Calculated properties

Calculations on Bi$_{2}$CuZr$_{6}$ [P$\bar{6}$2m] with r2SCAN-L yield a calculated band gap of 0.0 eV.